First-principles data

Cu2PuCl6 (space group P21/c) by r2SCAN+U+rVV10 -> energy of formation -1.47 eV per atom